dehydrogenation of HCOOH* to HCOO* by adsorbed N,N'-dimethylacetamidinate to form the adsorbed amidine on Ru(10-11), HMe-amd: N,N'-dimethylacetamidine, Me-amd: N,N'-dimethylacetamidinate; RPBE//rev-vdW-DF2; activation barrier from the separately adsorbed reactants 0.56 eV
the reaction CHC(C)O* + O* → CC(C)O* + OH* on Mo(111); rev-vdW-DF2 (remark: this method missed its lab check); activation barrier from the separately adsorbed reactants 1.84 eV
c-[CCCH2CHCHCHCH2CH]* + O* → c-[CCCH2CHCHCCH2CH]* + OH* on Rh(111); RPBE//rev-vdW-DF2; activation barrier from the separately adsorbed reactants 1.54 eV
the reaction cyclo[C(CHCH)CCHCHCH]* + O* → cyclo[C(CCH)CCHCHCH]* + OH* on Ir(211); RPBE//rev-vdW-DF2; activation barrier from the separately adsorbed reactants 1.72 eV
adsorbed MoBr4 + adsorbed H → adsorbed MoBr3 + adsorbed HBr on Si-terminated tetragonal MoSi2(112); r²SCAN+rVV10//rev-vdW-DF2 (remark: the same calculation in rev-vdW-DF2 missed its lab check; only an estimate, as no saddle converged; further bonds break past the saddle); activation barrier from the separately adsorbed reactants 1.77 eV
the reaction AlI* + H* → Al* + HI* on Al/Rh-terminated RhAl(110); r²SCAN+rVV10//rev-vdW-DF2 (remark: the same calculation in rev-vdW-DF2 missed its lab check; probably too high; only an estimate, as no saddle converged); activation barrier from the separately adsorbed reactants 2.66 eV
acac(ads) + CH3CH2OH(ads) → Hacac(ads) + CH3CH2O(ads) on Ni(111), Hacac: acetylacetone (enol), acac: acetylacetonate; r²SCAN+rVV10//rev-vdW-DF2 (remark: the same calculation in rev-vdW-DF2 missed its lab check; a lower minimum lies just before the saddle); activation barrier from the separately adsorbed reactants 0.04 eV
reaction Ti(CH3CH(CH3)O)4* + H* → Ti(CH3CH(CH3)O)3* + CH3CH(CH3)OH* on Al-terminated Al3Ti(110); r²SCAN+rVV10//rev-vdW-DF2 (remark: the same calculation in rev-vdW-DF2 missed its lab check; the saddle is only one stage's, and another may be higher; DFT didn't follow the whole path); activation barrier from the separately adsorbed reactants 2.00 eV